Computed values

infinite-layer CaCuO2 by r2SCAN meta-GGA -> elastic shear modulus 75 GPa, Young's modulus E 190 GPa
monoclinic MnHfN (P2_1/m) by r2SCAN meta-GGA -> elastic shear modulus 135 GPa, Young's modulus E 316 GPa
triclinic SrCuF6 (P-1) by r2SCAN meta-GGA -> elastic shear modulus 23 GPa, Young's modulus E 60 GPa
orthorhombic Mo2Fe2GeSi (Pmc2_1) by r2SCAN meta-GGA -> elastic shear modulus 88 GPa, Young's modulus E 229 GPa
tetragonal W3TcSi8 (P4/mmm) by r2SCAN meta-GGA -> elastic shear modulus 187.6 GPa, Young's modulus E 443 GPa
hexagonal ScMoCrMn3 (P6_3mc) by r2SCAN meta-GGA -> elastic shear modulus 75 GPa, Young's modulus E 174 GPa
monoclinic B2O3 (Cc) by r2SCAN+rVV10 -> elastic shear modulus 14 GPa, Young's modulus E 33 GPa; vs observed: B2O3 (amorphous): shear modulus 7 GPa, Young's modulus 17 GPa
Ti3Ta3Mn6Ge2Si4 (P-62m) by r2SCAN meta-GGA -> elastic shear modulus 93 GPa, Young's modulus E 231 GPa
rhombohedral LuTaRu4Sn2 (R-3m) by r2SCAN meta-GGA -> elastic shear modulus 115 GPa, Young's modulus E 291 GPa
CsFeO2 (P42/mnm) by r2SCAN+U -> elastic shear modulus 22 GPa, Young's modulus E 58 GPa
trigonal TiV2Co9 (P-3m1) by r2SCAN meta-GGA -> elastic shear modulus 101 GPa, Young's modulus E 260 GPa
tetragonal W6TcSi2 (I4/mmm) by r2SCAN meta-GGA -> elastic shear modulus 163.6 GPa, Young's modulus E 414 GPa